First-principles data

the gas-phase protolysis BBr3 + CH3OH → BBr2OCH3 + HBr by r2SCAN-D4//ωB97X-D3(BJ) -> reaction enthalpy at 298 K -79.8 kJ/mol
gas-phase reaction ZnCl2 + H2S → ZnCl(SH) + HCl by CCSD(T)//PBE0-D3(BJ) (remark: not checked against measurements) -> reaction enthalpy at 298 K 28.5 kJ/mol
gas-phase reaction Ru(chd)(CO)3 → Ru(chd)(CO)2 + CO, chd: 1,3-cyclohexadiene by r2SCAN-D4//PBE0-D3(BJ) (remark: the same calculation in ωB97M-V missed its lab check) -> reaction enthalpy at 298 K 182.0 kJ/mol
gas-phase reaction V(NtBu)(OiPr)3 → V(NtBu)H(OiPr)2 + Me2CO by ωB97M(2)//PBE0-D3(BJ) (remark: not checked against measurements) -> reaction enthalpy at 298 K 177.1 kJ/mol